Simulation summary

crystal, case, theory, remark, "barrier to permeation (highest point of the easiest path through the glass, relative to the free gas, median over 5 cells) [eV]", "barrier to diffusion (highest point of the easiest path through the glass, relative to the lowest site, median over 5 cells) [eV]"
"SiO2 (amorphous, densified)", one CO molecule, r2SCAN on r2SCAN+rVV10 geometries, not checked against measurements; the glass is a bond-switching model, 2.16, 1.96